Simulation summary

Calculations on α-Cr2SrO4 with r²SCAN+U yield a maximum local moment m_max of 2.41 μB, a magnetic polarization J of 0.00 T and an energy gain of the FM state over the most stable alternative spin configuration of -29 meV per magnetic atom.

With r²SCAN+rVV10, we obtain for IrHfAgS4 [Imma] a compression modulus of 99 GPa.

With r²SCAN+rVV10, we obtain for CoRb5Se4 [Cmc21] a heat of formation of -1.04 eV per atom.

With r2SCAN, we obtain for HfSn6O8 [R-3] a mean atomic volume of 19.1 A^3/atom.